Computed values

We ran PBE+D3(BJ) on a two-dimensional crystal of cadmium(II) chloride [No. 166] (2 layers) and found that its cleaving energy is 0.20 J m⁻².